Calculated properties

gaseous AsH(OiPr)2⁻, doublet, anion of: diisopropoxyarsine
functional: ωB97X-D3(BJ)
Hirshfeld charge on the As atom: 0.02 e
Hirshfeld charge on the lone H on the central As: -0.06 e
least positive Hirshfeld charge on one isopropoxo ligand: -0.49 e
most positive Hirshfeld charge on one isopropoxo ligand: -0.48 e
Hirshfeld spin population on the As atom: 0.75
Hirshfeld spin population on the lone H on the central As: 0.02

gaseous AsMe2(NEt2), name: (diethylamino)dimethylarsine
functional: ωB97X-D3(BJ)
Hirshfeld charge on the As atom: 0.22 e
least positive Hirshfeld charge on one methyl ligand: -0.06 e
most positive Hirshfeld charge on one methyl ligand: -0.05 e
Hirshfeld charge on the diethylamido ligand: -0.11 e

gaseous As(OH)(OiPr)2, name: hydroxydiisopropoxyarsine
functional: ωB97X-D3(BJ)
Hirshfeld charge on the As atom: 0.45 e
Hirshfeld charge on the hydroxo ligand: -0.14 e
least positive Hirshfeld charge on one isopropoxo ligand: -0.15 e
most positive Hirshfeld charge on one isopropoxo ligand: -0.14 e